DFT results

I_S (site 3 of 4) in trigonal ZrTiSe₂S₂ (P3m1) (1 in 12) was studied in DFT-LDA, where its electronic density of states near the Fermi level (within about 0.4 eV) equals 0.300 states/eV per atom.

orthorhombic potassium sodium chloride K₃Na₂Cl₅ (Immm) was studied in GGA-PBEsol, where its ΔEf equals -1.92 eV per atom.